* MgW2CoP4 (Pnnm): r²SCAN+rVV10 volume 15 Å³ per atom